NbTaMo4 in No. 156 / PBEsol / bulk resistivity × MFP, basal plane: 7.122 10⁻¹⁶ Ω m² / c-axis resistivity–mean free path product: 8.582 10⁻¹⁶ Ω m² / Poisson's ratio (Hill): 0.320 / longitudinal sound velocity v_l (polycrystalline): 5.848 km s⁻¹ / speed of sound (shear waves, polycrystal): 3.008 km s⁻¹ / Θ_D (elastic): 398.2 K
SrAuZnSi2 in No. 119 / PBEsol / bulk resistivity × MFP, basal plane: 17.30 10⁻¹⁶ Ω m² / c-axis resistivity–mean free path product: 21.87 10⁻¹⁶ Ω m² / Poisson's ratio (Hill): 0.256 / longitudinal sound velocity v_l (polycrystalline): 4.659 km s⁻¹ / speed of sound (shear waves, polycrystal): 2.667 km s⁻¹ / Θ_D (elastic): 332.0 K
Ta3Pd2 in I4/mmm / PBEsol / bulk resistivity × MFP, basal plane: 7.675 10⁻¹⁶ Ω m² / c-axis resistivity–mean free path product: 18.15 10⁻¹⁶ Ω m² / Poisson's ratio (Hill): 0.361
hexagonal close-packed zirconium / PBEsol / bulk resistivity × MFP, basal plane: 14.91 10⁻¹⁶ Ω m² / c-axis resistivity–mean free path product: 9.520 10⁻¹⁶ Ω m²
MgZr2Sn in No. 123 / r2SCAN / bulk resistivity × MFP, basal plane: 10.85 10⁻¹⁶ Ω m² / c-axis resistivity–mean free path product: 13.37 10⁻¹⁶ Ω m²
BaPtGa in No. 187 / r2SCAN / bulk resistivity × MFP, basal plane: 14.02 10⁻¹⁶ Ω m² / c-axis resistivity–mean free path product: 21.09 10⁻¹⁶ Ω m²
TiZr3 in No. 123, using the TiTa3 cell parameters / r2SCAN / bulk resistivity × MFP, basal plane: 6.284 10⁻¹⁶ Ω m² / c-axis resistivity–mean free path product: 5.630 10⁻¹⁶ Ω m²
ScHfCu2 in No. 139 / r2SCAN / bulk resistivity × MFP, basal plane: 10.39 10⁻¹⁶ Ω m² / c-axis resistivity–mean free path product: 10.21 10⁻¹⁶ Ω m²
Sc3Ag2 in P-3m1 / PBEsol / bulk resistivity × MFP, basal plane: 15.26 10⁻¹⁶ Ω m² / c-axis resistivity–mean free path product: 13.40 10⁻¹⁶ Ω m² / Poisson's ratio (Hill): 0.336 / longitudinal sound velocity v_l (polycrystalline): 4.576 km s⁻¹ / speed of sound (shear waves, polycrystal): 2.276 km s⁻¹ / Θ_D (elastic): 271.9 K
Pt2CdZn in No. 123 / PBEsol / bulk resistivity × MFP, basal plane: 12.53 10⁻¹⁶ Ω m² / c-axis resistivity–mean free path product: 9.144 10⁻¹⁶ Ω m²
NiRhAl2 in No. 156 / r2SCAN / bulk resistivity × MFP, basal plane: 7.732 10⁻¹⁶ Ω m² / c-axis resistivity–mean free path product: 20.01 10⁻¹⁶ Ω m²
TiW2 in No. 164 / r2SCAN / bulk resistivity × MFP, basal plane: 6.846 10⁻¹⁶ Ω m² / c-axis resistivity–mean free path product: 7.614 10⁻¹⁶ Ω m²
TiZnGa in No. 187 / optPBE-vdW / bulk resistivity × MFP, basal plane: 44.92 10⁻¹⁶ Ω m² / c-axis resistivity–mean free path product: 9.285 10⁻¹⁶ Ω m²
RuIr2 in No. 139, using the RuPt2 cell parameters / PBEsol / bulk resistivity × MFP, basal plane: 4.276 10⁻¹⁶ Ω m² / c-axis resistivity–mean free path product: 5.916 10⁻¹⁶ Ω m²
TaRhNi2 in I-4m2 / r2SCAN / bulk resistivity × MFP, basal plane: 11.07 10⁻¹⁶ Ω m² / c-axis resistivity–mean free path product: 11.98 10⁻¹⁶ Ω m²
MgPt2Ga in P4/mmm / PBEsol / bulk resistivity × MFP, basal plane: 17.28 10⁻¹⁶ Ω m² / c-axis resistivity–mean free path product: 6.877 10⁻¹⁶ Ω m² / Poisson's ratio (Hill): 0.318 / longitudinal sound velocity v_l (polycrystalline): 4.426 km s⁻¹ / speed of sound (shear waves, polycrystal): 2.284 km s⁻¹ / Θ_D (elastic): 310.2 K